Computed values

ZnCo2Ga (Fm-3m) by MS2 => density of states N(E) averaged over approximately EF ± 0.2 eV 0.383 states/eV per atom, average electron speed at the Fermi level 5.428 10⁵ m/s
Cu₂CdPbS₂Se₂ (C2, no. 5) by DFT (LDA) => density of states N(E) averaged over approximately EF ± 0.2 eV 0.248 states/eV per atom
ZrSnTe₄ (P2/m, no. 10) by rVV10 (remark: doubtful) => density of states N(E) averaged over approximately EF ± 0.2 eV 0.562 states/eV per atom
VNbWC3 (I4mm) by vdW-DF-C09 => density of states N(E) averaged over approximately EF ± 0.2 eV 0.471 states/eV per atom
VPd2 (Immm), -0.8% uniaxial strain along [001] by mBEEF => density of states N(E) averaged over approximately EF ± 0.2 eV 0.801 states/eV per atom, average electron speed at the Fermi level 4.109 10⁵ m/s, energy difference ΔE with respect to the unstrained lattice 0.990 meV per atom, stress along the uniaxial loading direction (positive for tension) -1.497 GPa
TaNi₂Al (Fm3̄m, no. 225), +1% biaxial strain in the (001) plane, other dimensions held by DFT (r2SCAN) => density of states N(E) averaged over approximately EF ± 0.2 eV 0.560 states/eV per atom, average electron speed at the Fermi level 3.811 10⁵ m/s, energy difference ΔE with respect to the unstrained lattice 3.519 meV per atom, mean in-plane normal stress in the tension-positive convention 4.199 GPa
Hf₂WN₃ (Immm, no. 71), on the lattice of Hf2CrN3 by DFT (PBEsol) => density of states N(E) averaged over approximately EF ± 0.2 eV 0.355 states/eV per atom
Ta₅Ru (Cmmm, no. 65), +4.5% uniaxial strain along [100], other dimensions held by optB88-vdW => density of states N(E) averaged over approximately EF ± 0.2 eV 0.808 states/eV per atom
full-Heusler MnCo₂Sn, +3% uniaxial strain along [110], other dimensions held by DFT (r2SCAN) => density of states N(E) averaged over approximately EF ± 0.2 eV 0.522 states/eV per atom, average electron speed at the Fermi level 4.289 10⁵ m/s, spin polarisation of the electronic states near the Fermi level -1.41 %, maximum local spin moment 3.520 μB, energy difference ΔE with respect to the unstrained lattice 10.72 meV per atom, stress along the uniaxial loading direction (positive for tension) 8.390 GPa; vs experiment: unstrained MnCo2Sn (L2_1, Fm-3m): ordered moment = 4 μB (for Mn)
LaYPd₂ (Fm3̄m, no. 225), on the lattice of LaYAg2 by DFT (PBEsol) => density of states N(E) averaged over approximately EF ± 0.2 eV 0.742 states/eV per atom, average electron speed at the Fermi level 5.371 10⁵ m/s, direction-averaged Drude plasma frequency 5.026 eV, direction-averaged ρλ 11.45 10⁻¹⁶ Ω m²
ZrV₂N (P4/nmm, no. 129) by MN12-L => density of states N(E) averaged over approximately EF ± 0.2 eV 0.825 states/eV per atom
In2BNP2 (Cm) by vdW-DF2 => density of states N(E) averaged over approximately EF ± 0.2 eV 0.046 states/eV per atom
MoSbBi (I4/mmm, no. 139), +1% biaxial strain in the (001) plane by r²SCAN+D3(BJ) => density of states N(E) averaged over approximately EF ± 0.2 eV 0.517 states/eV per atom, energy difference ΔE with respect to the unstrained lattice 1.601 meV per atom, mean in-plane normal stress in the tension-positive convention 1.123 GPa
PdGe₂ (Pnnm, no. 58) by DFT (r2SCAN) => density of states N(E) averaged over approximately EF ± 0.2 eV 0.328 states/eV per atom, direction-averaged Drude plasma frequency 5.191 eV, direction-averaged ρλ 14.17 10⁻¹⁶ Ω m²
TaNb2 (Cmmm) by r²SCAN+D3(BJ) => density of states N(E) averaged over approximately EF ± 0.2 eV 1.374 states/eV per atom
BaAu2B2 (I4/mmm), on the lattice of BaRh2B2 by hybrid DFT (HSE06) => density of states N(E) averaged over approximately EF ± 0.2 eV 0.293 states/eV per atom
Nb3Ni (Pm-3n) by MS-B86bl => density of states N(E) averaged over approximately EF ± 0.2 eV 1.111 states/eV per atom
ScV₃O₆ (R3, no. 146) by DFT (r2SCAN) => density of states N(E) averaged over approximately EF ± 0.2 eV 0.341 states/eV per atom, spin polarisation of the electronic states near the Fermi level 100 %, maximum local spin moment 1.669 μB
γ-Nb₄N₃ (I4/mmm, no. 139) by DFT (LDA) => density of states N(E) averaged over approximately EF ± 0.2 eV 0.400 states/eV per atom
TaCoRh (C2/m, no. 12) by optB86b-vdW => density of states N(E) averaged over approximately EF ± 0.2 eV 0.761 states/eV per atom
TiIrRuSn (I4̄m2, no. 119) by r²SCAN+rVV10 => density of states N(E) averaged over approximately EF ± 0.2 eV 0.294 states/eV per atom, average electron speed at the Fermi level 6.177 10⁵ m/s
CaRu₂C₂ (Fddd, no. 70) by OFR2 => density of states N(E) averaged over approximately EF ± 0.2 eV 0.196 states/eV per atom
NiAs-type NbS, started as NiAs type by GAM => density of states N(E) averaged over approximately EF ± 0.2 eV 0.768 states/eV per atom, average electron speed at the Fermi level 4.912 10⁵ m/s, direction-averaged Drude plasma frequency 6.618 eV, Drude ħω_p (ab-plane component) 6.669 eV, ħω_p,c 6.515 eV, direction-averaged ρλ 7.030 10⁻¹⁶ Ω m²
In2Te (C2/m) by hybrid DFT (HSE06) => density of states N(E) averaged over approximately EF ± 0.2 eV 0.158 states/eV per atom
Nb₂GaC MAX phase (P6₃/mmc, no. 194) by MS0 => density of states N(E) averaged over approximately EF ± 0.2 eV 0.418 states/eV per atom
NbCo5 (F-43m), at 6 GPa by optB86b-vdW => density of states N(E) averaged over approximately EF ± 0.2 eV 1.653 states/eV per atom, spin polarisation of the electronic states near the Fermi level -66.63 %, maximum local spin moment 1.521 μB
NbTa₂C₂ (R3̄m, no. 166) by r²SCAN+SOC => density of states N(E) averaged over approximately EF ± 0.2 eV 0.297 states/eV per atom
FeCo₄Pd (P3m1, no. 156) by DFT (PBEsol) => density of states N(E) averaged over approximately EF ± 0.2 eV 1.076 states/eV per atom, spin polarisation of the electronic states near the Fermi level -60.99 %, maximum local spin moment 2.415 μB
IrCu₈ (I4/mmm, no. 139), -0.75% uniaxial strain along [110] by DFT (PBEsol) => density of states N(E) averaged over approximately EF ± 0.2 eV 0.466 states/eV per atom, energy difference ΔE with respect to the unstrained lattice 0.155 meV per atom, stress along the uniaxial loading direction (positive for tension) -0.593 GPa
CaLiIn₅ (P4/mmm, no. 123), on the lattice of CaZnIn5 by vdW-DF => density of states N(E) averaged over approximately EF ± 0.2 eV 0.488 states/eV per atom
CaAuSb (P63mc), +1.2% uniaxial strain along [1-100] by DFT (PBEsol) => density of states N(E) averaged over approximately EF ± 0.2 eV 0.063 states/eV per atom, energy difference ΔE with respect to the unstrained lattice 0.902 meV per atom, stress along the uniaxial loading direction (positive for tension) 0.996 GPa
BaAgAl (P4/nmm) by WC => density of states N(E) averaged over approximately EF ± 0.2 eV 0.849 states/eV per atom